First-principles data

compound  space group  case  method  mean distance to the nearest neighbour [Å]  distance between the film's outermost nuclei [Å]  shortest distance between two atoms [Å]
trigonal Ir$_2$InO$_6$(11$\bar{2}$0) surface  P$\bar{3}$1m, trigonal  5.1 Å thick  r2SCAN  1.929  4.552  1.850
tetragonal EuIr$_2$Si$_2$(1 0 0) surface  I4/mmm, tetragonal  4.1 Å thick  PBEsol  2.459  2.228  2.318